| formula | symmetry | theory | remark | effective mass of electrons [m₀] |
|---|---|---|---|---|
| monoclinic NaBiZrTiO6 | #8 | WC | doubtful | 2.53 |